Simulation summary

film of PtSi (100) on cubic TaN (100) by r2SCAN+rVV10 -> work of separation 2.72 J/m2, shortest interatomic distance across the interface 1.87 Å, Φ(film) − Φ(substrate) 1.99 eV
BaSi on Si(001), with segregated Sc by r2SCAN with HSE06 band edges (remark: this method failed its lab check) -> barrier height Φ<sub>Bn</sub> 0.15 eV, barrier height Φ<sub>Bp</sub> 0.97 eV
SiGe (110) with a CrN (100) overlayer by r2SCAN+rVV10 with HSE06 band edges -> valence band offset ΔE<sub>v</sub> (positive if lower in the substrate) -0.79 eV, conduction band offset ΔE<sub>c</sub> (positive if lower in the substrate) -0.18 eV
film of Ni<sub>2</sub>Si (100) on Nb<sub>2</sub>B<sub>3</sub> (010) by r2SCAN+rVV10 -> work of separation 4.86 J/m2, shortest interatomic distance across the interface 2.16 Å, Φ(film) − Φ(substrate) 0.40 eV
Al in place of Ga or In at the interface of In0.5Ga0.5P on GaAs(001), 0.78×10¹⁴ per cm² by r2SCAN meta-GGA -> energy to transfer the dopant from the GaAs interior to the interface -0.10 eV, energy to transfer the dopant from the In<sub>0.5</sub>Ga<sub>0.5</sub>P interior to the interface 0.07 eV, shift of the VBO and CBO (In<sub>0.5</sub>Ga<sub>0.5</sub>P − GaAs) -0.01 eV
Fm-3m PbS(110) on Pna21 LiB3O5(100) by r2SCAN+rVV10 -> work of separation 0.50 J/m2, shortest interatomic distance across the interface 2.38 Å, potential step due to the interface dipole 0.60 eV
Ir (001) in contact with Ta-terminated Ta<sub>2</sub>B (001) by r2SCAN+rVV10 (remark: this method failed its lab check) -> work of separation 6.68 J/m2, metal–substrate work of adhesion W<sub>a</sub> (not exceeding 2σ_metal) 6.68 J/m2, contact angle 28 degrees
film of MgPd (110) on TiN (100) by r2SCAN+rVV10 -> work of separation 1.54 J/m2, shortest interatomic distance across the interface 2.37 Å, Φ(film) − Φ(substrate) 1.40 eV
film of tetragonal GeO<sub>2</sub> (110) on SiSe<sub>2</sub> (010) by r2SCAN+rVV10 -> work of separation 0.31 J/m2, shortest interatomic distance across the interface 3.23 Å, potential step due to the interface dipole 0.26 eV
Sb impurity on the Si site at the interface between C54-phase TiSi<sub>2</sub>(111) and Si(001), 1.12·10¹⁴ at./cm² by r2SCAN meta-GGA (remark: an idealized interface; this method failed its lab check) -> energy change on moving the impurity from the main interface site to a substitutional site in the silicon interior 1.00 eV, energy change on moving the dopant from the main interface site to the Si lattice site in the seventh atomic layer on the Si side 0.88 eV, ΔE (substituting for Si in Si atomic layer 3, relative to the main interface site) 0.42 eV, ΔE (substituting for Si in Si atomic layer 2, relative to the main interface site) 0.20 eV, E(Si site, 1st atomic layer of Si) − E(main interface site) 0.00 eV, site energy of the impurity at a bulk Si lattice site in C54-phase TiSi<sub>2</sub> with respect to the main interface site 1.08 eV
TaNi3 on 6H-SiC(0001) by r2SCAN with HSE06 band edges (remark: this method failed its lab check) -> barrier height Φ<sub>Bn</sub> 1.30 eV, barrier height Φ<sub>Bp</sub> 1.60 eV
Pnma NiGe(001) on C2/m Sc2Si2O7(010) by r2SCAN+rVV10 with HSE06 band edges (remark: this method failed a lab check: a barrier's change between two metals on one substrate) -> barrier height Φ<sub>Bn</sub> 2.23 eV, barrier height Φ<sub>Bp</sub> 4.16 eV
NbGa<sub>3</sub> contact on AlGaN<sub>2</sub> (000-1) by r2SCAN meta-GGA -> interface energy E<sub>int</sub> 1.27 J/m2
In<sub>0.375</sub>Al<sub>0.0625</sub>Ga<sub>0.5625</sub>P–In<sub>0.375</sub>Al<sub>0.625</sub>P heterointerface, strained to GaAs<sub>0.8125</sub>P<sub>0.1875</sub> (001) by HSE06+SOC -> conduction band offset ΔE<sub>c</sub> (positive if lower in the first layer) -0.239 eV, valence band offset ΔE<sub>v</sub> (positive if lower in the second layer) 0.288 eV, calculated energy gap of the first layer 2.143 eV, calculated energy gap of the second layer 2.192 eV
film of MoB<sub>2</sub> (01-12) on Rb<sub>2</sub>SnCl<sub>6</sub> (111) by r2SCAN+rVV10 (remark: this method failed a lab check: work of separation) -> work of separation 1.31 J/m2
Fm-3m Pd(100) on P4/mmm SrNb4O6(001) by r2SCAN+rVV10 -> work of separation 1.98 J/m2, shortest interatomic distance across the interface 2.50 Å, Φ(film) − Φ(substrate) 2.13 eV
interfacial B_Si in the graded model of SiO<sub>2</sub> on Si(001), 1.69·10¹⁴ at./cm² by HSE06 hybrid DFT (remark: a nearly equal site gives another shift; an idealized interface; this method failed its lab check) -> E<sub>seg</sub> (from bulk Si) -0.05 eV
Li (110) in contact with Mo-terminated Mo<sub>3</sub>Si (001) by r2SCAN+rVV10 -> work of separation 2.24 J/m2, metal–substrate work of adhesion W<sub>a</sub> (not exceeding 2σ_metal) 1.10 J/m2, contact angle 0 degrees, interlayer distance at the interface 1.33 Å
SrTiO<sub>3</sub>–La<sub>0.5</sub>Bi<sub>0.5</sub>InO<sub>3</sub> heterointerface, strained to LaAl<sub>0.5</sub>Y<sub>0.5</sub>O<sub>3</sub> (001) by a dielectric-dependent hybrid+SOC -> valence band offset ΔE<sub>v</sub> (positive if lower in the second layer) -0.382 eV, calculated energy gap of the first layer 3.333 eV, calculated energy gap of the second layer 4.018 eV
GaAs–GaAs<sub>0.875</sub>Sb<sub>0.125</sub> heterointerface, strained to GaAs (001) by HSE06+SOC -> conduction band offset ΔE<sub>c</sub> (positive if lower in the first layer) -0.033 eV, valence band offset ΔE<sub>v</sub> (positive if lower in the second layer) -0.215 eV, calculated energy gap of the first layer 1.304 eV, calculated energy gap of the second layer 1.057 eV
CuAlS<sub>2</sub> (101) with a BaZnOS (010) overlayer by r2SCAN+rVV10 with HSE06 band edges -> valence band offset ΔE<sub>v</sub> (positive if lower in the substrate) -1.51 eV, conduction band offset ΔE<sub>c</sub> (positive if lower in the substrate) -1.26 eV
TiSi<sub>2</sub> (111) (Fddd) on top of AgI (110) by r2SCAN+rVV10 with HSE06 band edges (remark: this method failed a lab check: a barrier's change between two metals on one substrate) -> barrier height Φ<sub>Bn</sub> 0.93 eV, barrier height Φ<sub>Bp</sub> 1.35 eV
P63/mmc Mg(0001) on R-3m B6O(0001) by r2SCAN+rVV10 (remark: this method failed a lab check: work of separation) -> work of separation 2.48 J/m2
MgRh contact on 4H-SiC (0001) by r2SCAN with HSE06 band edges (remark: this method failed its lab check) -> barrier height Φ<sub>Bn</sub> 1.32 eV, barrier height Φ<sub>Bp</sub> 1.81 eV
crystalline Sc on a-HfO<sub>2</sub>, with 2 O/nm² at the interface by r2SCAN with HSE06 band edges (remark: a learned potential made the glass; doubtful) -> barrier height Φ<sub>Bp</sub> 4.538 eV
Fm-3m Pd(111) on Fd-3m Y2Ti2O7(110) by r2SCAN+rVV10 -> shortest interatomic distance across the interface 2.05 Å, potential step due to the interface dipole 1.25 eV
BeTe (110) with a ZnGeAs<sub>2</sub> (110) overlayer by r2SCAN+rVV10 (remark: not checked against measurements) -> valence band offset ΔE<sub>v</sub> (positive if lower in the substrate) 0.30 eV, conduction band offset ΔE<sub>c</sub> (positive if lower in the substrate) -1.14 eV
film of Ta<sub>2</sub>N (10-10) on Mo<sub>5</sub>Si<sub>3</sub> (101) by r2SCAN+rVV10 -> work of separation 4.91 J/m2, shortest interatomic distance across the interface 2.09 Å, Φ(film) − Φ(substrate) -0.04 eV
crystalline Nb<sub>3</sub>TiC<sub>4</sub> on a-Al<sub>2</sub>O<sub>3</sub>, with 4.5 O/nm² at the interface by r2SCAN meta-GGA (remark: a learned potential made the glass; this method failed its lab check) -> Φ<sub>m</sub>,eff 4.249 eV
SrZr<sub>0.25</sub>Sn<sub>0.75</sub>O<sub>3</sub>–LaScO<sub>3</sub> heterointerface, strained to SrZr<sub>0.25</sub>Sn<sub>0.75</sub>O<sub>3</sub> (001) by a dielectric-dependent hybrid+SOC (remark: this method failed a lab check: barrier for electrons) -> conduction band offset ΔE<sub>c</sub> (positive if lower in the first layer) 1.406 eV
film of HfS<sub>2</sub> (0001) on Ba<sub>4</sub>Sb<sub>2</sub>O (001) by r2SCAN+rVV10 -> work of separation 0.56 J/m2, shortest interatomic distance across the interface 3.08 Å, potential step due to the interface dipole 1.51 eV
BeSe (110) with a B (01-12) overlayer by r2SCAN+rVV10 with HSE06 band edges -> valence band offset ΔE<sub>v</sub> (positive if lower in the substrate) 1.36 eV, conduction band offset ΔE<sub>c</sub> (positive if lower in the substrate) 0.08 eV